{"compound": "Y3In2N5", "space_group": "Immm", "method": "rSCAN", "remark": "doubtful", "harmonic mean of the directional hole effective masses [m₀]": 0.494}